Crystal	System	Functional	Mean length of its Mo-Mo bonds to the surface (before the kick) [Å]	r(Mo–O) of the bond to the substrate prior to the kick [Å]	net atomic charge from Bader analysis of the Mo atom about to be kicked [e]	Mean partial charge from Bader analysis on the molybdenum attached to it before momentum transfer [e]	Mean partial charge from Bader analysis on the oxygen attached to it before momentum transfer [e]
Mo(110), with half a layer of O in threefold hollows (2×1)	recoil ejection of Mo from the surface, kick along the outward normal to the Mo atom, which has 10 Mo-Mo and 1 Mo-O bonds to the surface and lies 1.20 Å below the highest atom, 1.12 nm² cell at 0 K	r2SCAN	2.88	2.03	0.34	0.31	-0.99